- TaN(100) (cubic, clean, distorted), surface Ta atom (bonded to 5 N, and to N of the adsorbate; 0.6 Å below the adsorbate-free surface's top heavy atom) beside intact adsorbed pyrrole, coverage 0.65 × 10¹⁴ cm⁻²: PBEsol ΔSCF on r²SCAN+rVV10 geometries (remark: its lab check passed, but had no case like this; the thin slab distorts; the surface is metastable, as it has a lower form; the slab is probably too thin, so it may be 0.4 eV off) binding energy offset of the tantalum 4f7/2 photoemission peak from the substrate's own peak -0.20 eV